DFT results

Formula & Space group & System & Functional & Result \\
\hline
Cu$_3$AsS$_4$ & I$\bar{4}$2m, no. 121 & bismuth dopant on a sulfur site (BiS), on 1 of 16 sublattice sites & PBEsol & electronic DOS in a window of about ±0.4 eV centered on the Fermi energy 0.337 states/eV per atom \\
PtMoHf$_2$Si$_2$(110) & Pmn2$_1$, no. 31 & 9.7 Å thin film & r²SCAN & electronic DOS in a window of about ±0.2 eV centered on the Fermi energy 0.691 states/eV per atom \\
Ga$_3$In$_4$As$_4$Sb$_3$ & Cm, no. 8 & neutral arsenic self-interstitial (As$_{\mathrm{i}}$), cell size N$_{atoms}$ = 42 & HSE06 & calculated E$_{LUMO}$ − E$_{HOMO}$ 0.000 eV \\
CaSrNI(11$\bar{2}$0) & R$\bar{3}$m, no. 166 & 5.8 Å thin film & HSE06 & electron affinity χ 2.22 eV \\